Calculations on the 14 O atoms (those within 4 Å of the defect) at an O vacancy holding one H (charge +1; as H on metal; the missing O was bonded to 2 In and 1 Zn; nearest metals In at 1.8 Å, Zn at 1.9 Å, In at 2.1 Å, In at 3.3 Å and Zn at 3.4 Å) in amorphous mixed oxide of indium, gallium and zinc in the atomic proportions 3:1:1 with r2SCAN (remark: not checked against measurements; a learned potential made the glass; includes a lasting rearrangement of the glass; without the cell's charged background, about 0.2 eV higher per unit of positive charge) yield an average initial-state O 1s core-level binding energy shift relative to the same atoms in the defect-free structure of 0.02 eV.

With r2SCAN, we obtain for the V_O-S_O complex in ZnO (charge +2, atom: O with 4 Zn at 1.90 to 2.07 Å, 3.2 Å from the defect) an O Bader charge q (ground state) of -1.27 e and a change in O Bader charge relative to the perfect crystal of 0.00 e.

Calculations on a vacuum-separated ZrO₂ (110) slab containing 8 cation layers and constructed from the monoclinic structure (space group P21/c) (-3% in-plane biaxial strain, unpassivated) with r2SCAN+rVV10 (remark: the same calculation in HSE06 missed its lab check; the k-mesh can miss a band edge) yield an ionisation energy from the bulk band edge (mean of both faces) of 6.31 eV.

With r2SCAN+rVV10 on rescaled PBEsol geometries, we obtain for atomic carbon adsorbed on the (110) surface of Mo [Im3̄m, #229] ((5 4 1̄) vicinal without reconstruction, 11.5 Å wide terraces separated by steps running along [11̄1], C–C spacing 8.1 Å parallel to the steps) (remark: not checked against measurements) an E_terrace − E_step (total energies at the most stable site of each kind, positive if the step is preferred) of -0.07 eV, a change in step formation energy per unit length when C moves from a terrace site to a step site of 9 meV/Å, a log10 enrichment factor of the preferred step site over the preferred terrace site from dilute-limit Boltzmann statistics at 25 °C of -1.3, a log10 enrichment factor of the preferred step site over the preferred terrace site from dilute-limit Boltzmann statistics at 200 °C of -0.8 and a log10 enrichment factor of the preferred step site over the preferred terrace site from dilute-limit Boltzmann statistics at 400 °C of -0.6.

Calculations on an O atom (in CH3O; bonded to C, and to Ga of the surface; accepting an H bond from O) of reacted MeOH (split into CH3O (on Ga) and H (on O)) on amorphous InGaZnO4 with 6.9 OH per nm² (coverage 0.86 per nm²) with r2SCAN ΔSCF on r2SCAN+rVV10 geometries (remark: its lab check passed, but had no case like this; one small patch, and a learned potential made the glass; the surface is metastable, as it has a lower form; other products may be lower) yield an O 1s core-level binding energy (CLBE, from the surface's pre-adsorption vacuum level, aligned to one measured peak) of 535.98 eV, an O 1s binding energy shift relative to the substrate peak of 1.43 eV, a ΔBE_initial(O 1s) vs. substrate peak of 0.01 eV and a final-state component of the O 1s CLS (referenced to the substrate line) of 1.42 eV.

With rev-vdW-DF2, we obtain for Hf(OiPr)4 adsorbed on bare Cu(111) (molecular adsorbate, areal density 0.67 nm⁻²) (remark: the same calculation in r2SCAN+rVV10 missed its lab check; counts from the monomer, though the vapour can be largely dimers) an adsorption energy, negative when adsorption is favourable of -1.46 eV.

With HSE06 ΔSCF on r2SCAN geometries, we obtain for interstitial H next to interstitial H in alpha-SnO [P4/nmm] (charge +2, atom: Sn with 3 O at 2.11 to 2.22 Å, 2.5 Å from the defect) (remark: such values missed their lab check, which had only other elements) a Sn 3d BE shift vs. pristine crystal of 0.49 eV.

With r2SCAN ΔSCF on r2SCAN+rVV10 geometries, we obtain for a surface In atom (bonded to 5 O, and to Cl of the adsorbate; 0.9 Å below the adsorbate-free surface's top heavy atom; one of 2 alike) beside reacted MoO2Cl2 (split into ClMoO2 (on In and O) and Cl (on In)) on bare bixbyite In2O3(111) (coverage 0.56 per nm²) (remark: its lab check passed, but had no case like this; its calibration, in a metal, may not carry over; other products may be lower) an In 3d5/2 core-level binding energy (CLBE, from the surface's pre-adsorption vacuum level, aligned to one measured peak) of 449.38 eV.

Calculations on the reaction Si-H* + Mo(PhEt)2 → Si-Mo(PhEt)(PhEt·H)* (Mo(PhEt)2 = bis(ethylbenzene)molybdenum) on Si(100)-(2×1) with two H per dimer, one on each dimer atom (1.18 nm² supercell) with r2SCAN+rVV10 (remark: this method missed its lab check on barriers; a lower path may exist; a structure isn't fully relaxed; crowded by its periodic images; the saddle may be that of another motion) yield an apparent activation energy relative to the separated reactants of 0.75 eV.

Calculations on the gas-phase [SiCl₃(CH₂CH₂CH₃)···Si(OH)(CH₃)(OSiH₃)₂]‡ transition state en route to Si(CH₃)(OSiH₃)₂(OSiCl₂(CH₂CH₂CH₃)) + HCl (singlet path; second reactant: a molecular model of a silanol beside a methyl; surface modeled: a low-k organosilicate) with ωB97X-D3(BJ) yield a Si-Cl distance (breaking bond) of 2.53 Å, a Mayer bond order of the breaking Si–Cl bond of 0.55, a H-O distance (breaking bond) of 1.05 Å, a Mayer bond order of the breaking H–O bond of 0.65, a forming Si–O bond length of 1.75 Å and a Mayer bond order between the bond-forming Si and O atoms of 0.87.

Calculations on a free-standing β-Ga₂O₃ (100) slab (C2/m phase) with 6 cation layers (indexing cell: 12.2 × 3.0 × 5.8 Å, adsorbates: none) with one-shot HSE06 on r2SCAN+rVV10 orbitals and geometries (remark: not checked against measurements; the k-mesh can miss a band edge) yield an IP (average of both sides) of 8.18 eV, an electron affinity χ (two-surface average) of 4.13 eV and a calculated band gap Eg (counting any surface states) of 4.05 eV.

Calculations on Ga₅NiLu₃ [P6̄2m, #189] (r²SCAN geometry) with HSE06 + Boltzmann transport with a constant mean free path (remark: the same calculation in r2SCAN missed its lab check; the mean Hall coefficient's sign depends on the scattering that is assumed) yield an ordinary Hall coefficient R0 at 295 K in a weak field parallel to a (negative for electron-like carriers) of 0.577 ×10⁻¹⁰ m³/C, a low-field ordinary Hall coeff. (295 K, B ∥ c, n-type negative) of -6.04 ×10⁻¹⁰ m³/C and an orientationally averaged weak-field ordinary Hall coefficient at 295 K of -1.63 ×10⁻¹⁰ m³/C.